{"compound": "Lu2Ni21B6", "space_group": "Fm-3m", "method": "r2SCAN meta-GGA", "states at the Fermi level [per eV per atom]": 0.51}
{"compound": "Tl2Ni2O5 (thallium nickel oxide)", "space_group": "P4/mmm", "method": "r2SCAN+U", "colour CIELAB (L*)": 54, "colour CIELAB (a*)": 13, "colour CIELAB (b*)": 5, "colour CIELAB (C*)": 14}
{"compound": "ordered Mg2In1.5Ga1.5", "space_group": "I-43d", "method": "r2SCAN meta-GGA", "mean Bader basin volume (Mg) [Å³]": 8.2, "mean Bader basin volume (In) [Å³]": 31.9, "mean Bader basin volume (Ga) [Å³]": 30.1}
{"compound": "Y6Sb2Te3S", "space_group": "C2/m", "method": "HSE06 hybrid DFT", "computed band gap [eV]": 0.00}
{"compound": "Sc4CuZn", "space_group": "P4/mmm", "method": "r2SCAN meta-GGA", "states at the Fermi level [per eV per atom]": 0.82}
{"compound": "C10H10CuN6O6", "space_group": "P-1", "method": "r2SCAN+rVV10", "elastic constant (C44) [GPa]": 34.6, "elastic constant (C55) [GPa]": 8.7, "elastic constant (C66) [GPa]": 8.3, "elastic constant (C14) [GPa]": -1.8, "elastic constant (C15) [GPa]": 1.3, "elastic constant (C16) [GPa]": -1.0}
{"compound": "PdFeOTe", "space_group": "P4/nmm", "method": "HSE06 hybrid DFT", "computed band gap [eV]": 0.00}
{"compound": "BiSn2Te4 (bismuth tin telluride)", "space_group": "Fdd2", "method": "r2SCAN+rVV10", "volume [Å³/atom]": 34.4}
{"compound": "Y3ScP4 (yttrium scandium phosphide)", "space_group": "P2/c", "method": "r2SCAN meta-GGA", "bulk modulus [GPa]": 92}
{"compound": "Zn4B6O12S", "space_group": "I-43m", "method": "GW (G₀W₀@r2SCAN)", "computed least direct gap [eV]": 7.55, "quasiparticle weight at valence top": 0.81, "quasiparticle weight at conduction bottom": 0.85, "computed band gap with spin-orbit coupling [eV]": 7.55, "computed least direct gap with spin-orbit coupling [eV]": 7.55}
{"compound": "ordered In0.2Ga0.8", "space_group": "Fmmm", "method": "r2SCAN meta-GGA", "colour CIELAB (L*)": 97, "colour CIELAB (a*)": 0.00, "colour CIELAB (b*)": 0.00, "colour CIELAB (C*)": 0.00}
{"compound": "Sc4IrZn2Al intermetallic", "space_group": "R-3m", "method": "r2SCAN meta-GGA", "absorption of a small sphere in water (400 to 700 nm) [μm²/μm³]": 16, "absorption of a small sphere in water (700 to 1350 nm) [μm²/μm³]": 5.8}
{"compound": "V2CoPt6 intermetallic", "space_group": "Fmmm", "method": "r2SCAN meta-GGA", "bulk modulus [GPa]": 234}
{"compound": "HgInBr (mercury indium bromide)", "space_group": "P4/nmm", "method": "r2SCAN+rVV10", "unscreened plasma energy of free electrons [eV]": 2.92, "least unscreened plasma energy over polarisations [eV]": 0.37, "lowest plasmon [eV]": 9.93, "interband onset [eV]": 0.55, "sunlight absorbed by an opaque piece [%]": 64, "daylight through a 10 nm film [%]": 46}
{"compound": "Sr2GaNbO6 (strontium gallium niobium oxide)", "space_group": "C2/m", "method": "r2SCAN meta-GGA", "energy above hull [meV/atom]": 0.0, "cohesive energy [eV/atom]": 5.97, "density [g/cm³]": 5.87}
{"compound": "CuCdF4", "space_group": "I4/mcm", "method": "r2SCAN meta-GGA", "electron mass (in the ab plane) [m_e]": 41}
{"compound": "VSi2O6", "space_group": "Pbca", "method": "r2SCAN+U", "computed least direct gap [eV]": 1.15}
{"compound": "AuLaSrSeS2", "space_group": "Cmcm", "method": "r2SCAN+rVV10", "electrons per atom (filled shells, La 5d)": 1.9, "electrons per atom (filled shells, La 4f)": 0.2, "band centre from the valence band top (filled shells, La 4f) [eV]": -1.38, "electrons per atom (filled shells, Au 5d)": 9.6, "band centre from the valence band top (filled shells, Au 5d) [eV]": -3.71, "electrons per atom (filled shells, Se 4p)": 4.9}
{"compound": "K2PbRh2O6 (potassium lead rhodium oxide)", "space_group": "C2/m", "method": "r2SCAN meta-GGA", "energy above hull [meV/atom]": 0.0, "cohesive energy [eV/atom]": 4.22, "density [g/cm³]": 6.03, "formation energy with spin-orbit coupling [eV/atom]": -1.252}
{"compound": "C15H10ClNO4S", "space_group": "P-1", "method": "r2SCAN+rVV10", "mean Bader charge (C) [e]": 0.12, "mean Bader charge (H) [e]": 0.19, "mean Bader charge (O) [e]": -1.28, "mean Bader charge (N) [e]": -1.52, "mean Bader charge (S) [e]": 3.22, "mean Bader charge (Cl) [e]": -0.24}
{"compound": "La5MnOs3O16 (lanthanum manganese osmium oxide)", "space_group": "P-1", "method": "r2SCAN+U", "distance to the next valence band of its spin [eV]": 0.00}
{"compound": "La3BN3", "space_group": "P4/mmm", "method": "r2SCAN meta-GGA", "bulk modulus [GPa]": 118}
{"compound": "LaAuSb", "space_group": "P3m1", "method": "r2SCAN+rVV10", "resistivity times mean free path along worst axis [×10⁻¹⁶ Ω m²]": 23.8}
{"compound": "HBr phase III", "method": "r2SCAN+rVV10 shifted to the HSE06 gap", "onset of direct absorption at 1 per μm [eV]": 6.08, "computed onset above band gap [eV]": 0.15, "onset of direct absorption at 10 per μm [eV]": 6.88, "direct absorption at 589 nm [per μm]": 0.00, "efficiency of an ideal solar cell 0.5 μm thick by direct absorption [%]": 0.0}
{"compound": "CaGd4ON4", "space_group": "I4/m", "method": "r2SCAN meta-GGA", "electron mass (in the ab plane) [m_e]": 0.33, "electron mass (along c) [m_e]": 0.18}
{"compound": "TaMnRuPt intermetallic", "space_group": "Pmmm", "method": "r2SCAN meta-GGA", "states at Fermi level with spin-orbit coupling [per eV per atom]": 0.51, "cohesive energy with spin-orbit coupling [eV/atom]": 6.01}
{"compound": "InGa2PaCl8 (indium gallium protactinium chloride)", "space_group": "P2/m", "method": "r2SCAN+rVV10 shifted to the HSE06 gap", "refractive index at long wavelengths": 1.97, "electronic permittivity": 3.89, "refractive index at 589 nm": 2.10, "birefringence at long wavelengths": 0.148, "birefringence at 589 nm": 0.222, "onset of direct absorption at 1 per μm [eV]": 2.47}
{"compound": "Mg4Pt2Cu intermetallic", "space_group": "R-3m", "method": "r2SCAN meta-GGA", "field gradient Vzz (Cu) [×10²¹ V/m²]": 0.79, "field gradient's asymmetry (Cu)": 0.00, "quadrupole coupling size (Cu) [MHz]": 4.22, "highest NQR line (Cu) [MHz]": 2.11}
{"compound": "ScRhP (scandium rhodium phosphide)", "space_group": "P-62m", "method": "r2SCAN meta-GGA", "colour CIELAB (L*)": 71, "colour CIELAB (a*)": 2, "colour CIELAB (b*)": -2, "colour CIELAB (C*)": 2}
{"compound": "Cu3Au4Ga2 intermetallic", "space_group": "C2/m", "method": "r2SCAN meta-GGA", "absorption of a small sphere in water (400 to 700 nm) [μm²/μm³]": 24, "absorption of a small sphere in water (700 to 1350 nm) [μm²/μm³]": 2.3}
{"compound": "La2CoAl8 intermetallic", "space_group": "P4/mmm", "method": "r2SCAN meta-GGA", "plasma frequency [eV]": 4.38, "rms Fermi velocity [×10⁵ m/s]": 6.90, "resistivity times mean free path [×10⁻¹⁶ Ω m²]": 18.3, "lowest plasma frequency [eV]": 2.63, "highest plasma frequency [eV]": 5.03, "resistivity times mean free path along best axis [×10⁻¹⁶ Ω m²]": 14.1}
{"compound": "TlAgMgCl6", "space_group": "P-31c", "method": "r2SCAN+rVV10", "quadrupole coupling size (Mg) [MHz]": 0.050, "highest NQR line (Mg) [MHz]": 0.015, "field gradient Vzz (Cl) [×10²¹ V/m²]": -11.8, "field gradient's asymmetry (Cl)": 0.98, "quadrupole coupling size (Cl) [MHz]": 23.3, "highest NQR line (Cl) [MHz]": 13.4}